DFT results

At the rMS-RPBEl level, the neutral magnesium vacancy (VMg) (next to 12 Mg) in Mg$_{14}$YSn (P$\bar{6}$m2, No. 187) (32-atom host supercell, chemical potentials taken from the elemental phases) (remark: doubtful: it includes the strain energy of another functional's geometry) shows a defect formation enthalpy ΔH$_f$ of 1.10 eV.

According to PET-MAD-S 1.6 (machine-learned potential), a neutral C interstitial in Sc5CSe4 (I4/m) (30-atom cell, from the pure elements) has a defect formation enthalpy ΔH$_f$ of -0.80 eV.

At the DFT-HSE06 level, the neutral nickel vacancy (VNi) (site 2 of 3) in Fe$_4$Ni$_3$ (P$\bar{1}$, No. 2) (28-atom host supercell, Fe-rich regime) (remark: doubtful: it includes the strain energy of another functional's geometry) shows a defect formation enthalpy ΔH$_f$ of 1.43 eV.

According to DFT-r2SCAN, a neutral Al vacancy (site 2 of 2) in Zn3Al2Sn3N8 (P-4) (32-atom cell, from the pure elements) (remark: doubtful: the cell, or its vacuum, may be too small for this result) has a defect formation enthalpy ΔH$_f$ of 8.95 eV.

According to r²SCAN+SOC, the neutral arsenic vacancy (VAs) in Al$_2$PAs (R$\bar{3}$m, No. 166) (32-atom host supercell, chemical potentials taken from the elemental phases) (remark: doubtful: it includes the strain energy of another functional's geometry) has a defect formation enthalpy ΔH$_f$ of 1.04 eV.

At the SOGGA level, the neutral tungsten vacancy (VW) in W$_2$TiMoTe$_8$ (P1, No. 1) (24-atom host supercell, chemical potentials taken from the elemental phases) (remark: doubtful: it includes the strain energy of another functional's geometry) shows a defect formation enthalpy ΔH$_f$ of 2.58 eV.

According to mBEEF, the neutral scandium vacancy (VSc) in ScCu$_2$Si$_2$ (I4/mmm, No. 139) (25-atom host supercell, chemical potentials taken from the elemental phases) (remark: doubtful: it includes the strain energy of another functional's geometry) has a defect formation enthalpy ΔH$_f$ of 3.71 eV.

According to MACE-MPA-0 (machine-learned potential), a neutral As-on-Ta antisite in TaNb5AsP5 (P1) (48-atom cell, from the pure elements) has a defect formation enthalpy ΔH$_f$ of 3.34 eV.

According to r²SCAN+rVV10, the neutral molybdenum vacancy (VMo) (site 1 of 2) in Ta$_2$Mo$_2$Se$_5$Te$_3$ (P1, No. 1) (24-atom host supercell, chemical potentials taken from the elemental phases) has a defect formation enthalpy ΔH$_f$ of 3.76 eV.

At the r²SCAN+SOC level, a neutral antimony interstitial (Sb$_\text{i}$) in Ga$_6$PAs$_2$Sb$_3$ (Cm, No. 8) (36-atom host supercell, chemical potentials taken from the elemental phases) (remark: doubtful: it includes the strain energy of another functional's geometry) shows a defect formation enthalpy ΔH$_f$ of 3.64 eV.

At the DFT-PBEsol level, the neutral tantalum vacancy (VTa) in TiTaAl$_2$ (P4/mmm, No. 123) (32-atom host supercell, chemical potentials taken from the elemental phases) shows a defect formation enthalpy ΔH$_f$ of 1.41 eV.

At the DFT-r2SCAN level, the neutral copper vacancy (VCu) (next to 6 Cu and 8 Ti) in Ti$_4$MoCu$_3$ (P4/mmm, No. 123) (32-atom host supercell, chemical potentials taken from the elemental phases) shows a defect formation enthalpy ΔH$_f$ of 1.24 eV.